crystal, space group, case, theory, remark, result
Cu, Fm-3m, "free-standing 1.07 nm thick (100) film, 6 atomic layers, 300 K, current along [001]", r²SCAN, not checked against measurements, "ballistic conductance per unit width 14.1 G₀/nm; specific ballistic conductance G_b/A 1.02 ×10¹⁵ S/m²; area-normalized ballistic conductance relative to bulk 0.918; conductivity ratio σ/σ_bulk assuming equal, constant relaxation times 0.861"
MoP, "P-6m2, hexagonal", "free-standing (0001) nanofilm (thickness 1.11 nm), 7 atomic layers, both faces Mo-terminated, with 5.5 F atoms/nm² adsorbed in an ordered layer on the top face, 300 K, current along [1-100]", PBEsol + non-self-consistent spin-orbit coupling on rescaled r2SCAN geometries, not checked against measurements; functionals differ widely on its moments, conductance per unit width in the ballistic limit (Fermi energy shifted by -0.2 eV) 9.85 G₀/nm; conductance per unit width in the ballistic limit (Fermi energy shifted by -0.1 eV) 9.79 G₀/nm; conductance per unit width in the ballistic limit (Fermi energy shifted by +0.1 eV) 8.10 G₀/nm; conductance per unit width in the ballistic limit (Fermi energy shifted by +0.2 eV) 7.75 G₀/nm
NiAl, Pm-3m, "free-standing 0.72 nm thick (100) film, 5 atomic layers, both faces Al-terminated, with 6.1 N atoms/nm² adsorbed in an ordered layer on the top face, 300 K, current along [010]", PBEsol on rescaled r2SCAN geometries, not checked against measurements, conductance per unit width in the ballistic limit (Fermi energy shifted by -0.2 eV) 7.87 G₀/nm; conductance per unit width in the ballistic limit (Fermi energy shifted by -0.1 eV) 7.50 G₀/nm; conductance per unit width in the ballistic limit (Fermi energy shifted by +0.1 eV) 7.77 G₀/nm; conductance per unit width in the ballistic limit (Fermi energy shifted by +0.2 eV) 7.63 G₀/nm
Ru, "P6_3/mmc, hexagonal", "free-standing (0001) nanofilm (thickness 1.07 nm), 5 atomic layers, with 7.9 N atoms/nm² adsorbed in an ordered layer on the top face, 300 K, current along [11-20]", r²SCAN, not checked against measurements, "ballistic conductance per unit width 16.9 G₀/nm; specific ballistic conductance G_b/A 1.23 ×10¹⁵ S/m²; area-normalized ballistic conductance relative to bulk 0.841; conductivity ratio σ/σ_bulk assuming equal, constant relaxation times 0.563; ballistic conductance ratio G/G_clean (same crystallographic direction) 0.694"
IrAl, "Pm-3m, cubic", "free-standing (110) nanofilm (thickness 0.64 nm), 3 atomic layers, with 7.9 Cl atoms/nm² adsorbed in an ordered layer on the top face, 300 K, current along [001]", PBEsol + non-self-consistent spin-orbit coupling on rescaled r2SCAN geometries, not checked against measurements; the adsorbed atoms are so close that they probably repel and overlap, "ballistic conductance per unit width 6.96 G₀/nm; specific ballistic conductance G_b/A 0.850 ×10¹⁵ S/m²; area-normalized ballistic conductance relative to bulk 2.61; conductivity ratio σ/σ_bulk assuming equal, constant relaxation times 2.28; ballistic conductance ratio G/G_clean (same crystallographic direction) 0.814"
ZrN, "Fm-3m, cubic", "free-standing (111) nanofilm (thickness 1.72 nm), 13 atomic layers, both faces Zr-terminated, 300 K, current along [10-1]", RPBE on rescaled r2SCAN geometries, not checked against measurements; functionals differ widely on its moments, "ballistic conductance per unit width 13.9 G₀/nm; specific ballistic conductance G_b/A 0.623 ×10¹⁵ S/m²; area-normalized ballistic conductance relative to bulk 0.559; conductivity ratio σ/σ_bulk assuming equal, constant relaxation times 0.274; G↑/(G↑ + G↓) in the ballistic limit (↑ = majority spin) 44 %"
RhAl, "Pm-3m, cubic", "free-standing (100) nanofilm (thickness 3.13 nm), 21 atomic layers, both faces Al-terminated, 300 K, current along [011]", RPBE on rescaled r2SCAN geometries, not checked against measurements, "ballistic conductance per unit width 19.9 G₀/nm; specific ballistic conductance G_b/A 0.488 ×10¹⁵ S/m²; area-normalized ballistic conductance relative to bulk 1.16; conductivity ratio σ/σ_bulk assuming equal, constant relaxation times 0.921; percentage of ballistic conductance from the spin channel that dominates transport 50 %"
CoSi2, "Fm-3m, cubic", "free-standing (111) nanofilm (thickness 0.31 nm), 3 atomic layers, both faces Si-terminated and cut 0.77 Å above the next Co layer, 300 K, current along [10-1]", RPBE on rescaled r2SCAN geometries, not checked against measurements, conductance per unit width in the ballistic limit (Fermi energy shifted by -0.2 eV) 4.91 G₀/nm; conductance per unit width in the ballistic limit (Fermi energy shifted by -0.1 eV) 4.59 G₀/nm; conductance per unit width in the ballistic limit (Fermi energy shifted by +0.1 eV) 4.03 G₀/nm; conductance per unit width in the ballistic limit (Fermi energy shifted by +0.2 eV) 3.77 G₀/nm
Ir, "Fm-3m, cubic", "free-standing (111) nanofilm (thickness 1.11 nm), 5 atomic layers, with 7.8 H atoms/nm² adsorbed in an ordered layer on the top face, 300 K, current along [1-21]", RPBE on rescaled r2SCAN geometries, not checked against measurements, "ballistic conductance per unit width 21.1 G₀/nm; specific ballistic conductance G_b/A 1.46 ×10¹⁵ S/m²; area-normalized ballistic conductance relative to bulk 0.739; conductivity ratio σ/σ_bulk assuming equal, constant relaxation times 0.567; ballistic conductance ratio G/G_clean (same crystallographic direction) 0.844"
Mo, Im-3m, "free-standing 0.91 nm thick (111) film, 10 atomic layers, 300 K, current along [1-21]", PBEsol + non-self-consistent spin-orbit coupling on rescaled r2SCAN geometries, not checked against measurements, "ballistic conductance per unit width 6.88 G₀/nm; specific ballistic conductance G_b/A 0.590 ×10¹⁵ S/m²; area-normalized ballistic conductance relative to bulk 0.466; conductivity ratio σ/σ_bulk assuming equal, constant relaxation times 0.174"
Pd2Si, "P-62m, hexagonal", "free-standing (0001) nanofilm (thickness 0.19 nm), 1 atomic layer, both faces Pd/Si-terminated and cut 1.75 Å above the next Pd/Si layer, 300 K, current along [11-20]", PBEsol + non-self-consistent spin-orbit coupling on rescaled r2SCAN geometries, not checked against measurements, "ballistic conductance per unit width 2.97 G₀/nm; specific ballistic conductance G_b/A 1.19 ×10¹⁵ S/m²; area-normalized ballistic conductance relative to bulk 3.40; conductivity ratio σ/σ_bulk assuming equal, constant relaxation times 3.81"
RuAl, Pm-3m, "free-standing 1.04 nm thick (100) film, 7 atomic layers, both faces Al-terminated, with 5.6 Cl atoms/nm² adsorbed in an ordered layer on the top face, 300 K, current along [010]", RPBE on rescaled r2SCAN geometries, not checked against measurements, conductance per unit width in the ballistic limit (Fermi energy shifted by -0.2 eV) 12.1 G₀/nm; conductance per unit width in the ballistic limit (Fermi energy shifted by -0.1 eV) 11.6 G₀/nm; conductance per unit width in the ballistic limit (Fermi energy shifted by +0.1 eV) 8.07 G₀/nm; conductance per unit width in the ballistic limit (Fermi energy shifted by +0.2 eV) 7.36 G₀/nm
TiSi2, "Cmcm, orthorhombic", "free-standing (001) nanofilm (thickness 0.53 nm), 3 atomic layers, 300 K, current along [100]", RPBE on rescaled r2SCAN geometries, not checked against measurements, "ballistic conductance per unit width 5.72 G₀/nm; specific ballistic conductance G_b/A 0.820 ×10¹⁵ S/m²; area-normalized ballistic conductance relative to bulk 2.30; conductivity ratio σ/σ_bulk assuming equal, constant relaxation times 2.65"
Nb, "Im-3m, cubic", "free-standing (110) nanofilm (thickness 2.35 nm), 10 atomic layers, 300 K, current along [001]", r²SCAN, not checked against measurements, "ballistic conductance per unit width 52.1 G₀/nm; specific ballistic conductance G_b/A 1.72 ×10¹⁵ S/m²; area-normalized ballistic conductance relative to bulk 0.901; conductivity ratio σ/σ_bulk assuming equal, constant relaxation times 0.821"
W, "Im-3m, cubic", "free-standing (100) nanofilm (thickness 1.11 nm), 7 atomic layers, 300 K, current along [011]", PBEsol + non-self-consistent spin-orbit coupling on rescaled r2SCAN geometries, not checked against measurements; the relaxation wasn't fully converged; functionals differ widely on its moments, conductance per unit width in the ballistic limit (Fermi energy shifted by -0.2 eV) 7.18 G₀/nm; conductance per unit width in the ballistic limit (Fermi energy shifted by -0.1 eV) 8.62 G₀/nm; conductance per unit width in the ballistic limit (Fermi energy shifted by +0.1 eV) 8.56 G₀/nm; conductance per unit width in the ballistic limit (Fermi energy shifted by +0.2 eV) 9.94 G₀/nm
Os, "P6_3/mmc, hexagonal", "free-standing (10-10) nanofilm (thickness 1.9 nm), 16 atomic layers, both faces Os-terminated and cut 0.79 Å above the next layer, 300 K, current along [0001]", RPBE on rescaled r2SCAN geometries, not checked against measurements; functionals differ widely on its moments, "ballistic conductance per unit width 23.0 G₀/nm; specific ballistic conductance G_b/A 0.932 ×10¹⁵ S/m²; area-normalized ballistic conductance relative to bulk 0.659; conductivity ratio σ/σ_bulk assuming equal, constant relaxation times 0.455; G↑/(G↑ + G↓) in the ballistic limit (↑ = majority spin) 52 %"